Computed values

Formula & Space group & Case & Theory & Conduction band minimum below the vacuum level [eV] \\
\hline
Al2 As2 Ga1 Sb1 & Imm2 & (010) surface, film 18.5 angstroms in thickness & EV93 & 3.6 \\
Br6 Ge1 Sc1 Tl1 & P312 & (11$\bar{2}$0) surface, film 10.5 angstroms in thickness & PBEsol & 3.8 \\
Cd4 S3 Sn1 Te2 & R3m & (11$\bar{2}$0) surface, film 4.1 angstroms in thickness & BEEF-vdW & 3.7 \\
Cs1 H2 O2 P1 & Pnma & (100) surface, film 12.7 angstroms in thickness & sX-LDA & 0.8 \\